PBEsol run on RhSn [P-62m] finished: electrical resistivity of a square nanowire 8 nm wide at 300 K = 5.0 μΩ cm
PBEsol run on NaCl-type ThS finished: electrical resistivity of a square nanowire 8 nm wide at 300 K = 16.3 μΩ cm
PBEsol run on tetragonal PdSrN [P4₂/mmc, No. 131] finished: electrical resistivity of a square nanowire 8 nm wide at 300 K = 6.2 μΩ cm
PBEsol run on Zr2BCl [P63/mmc] finished: electrical resistivity of a square nanowire 8 nm wide at 300 K = 43.0 μΩ cm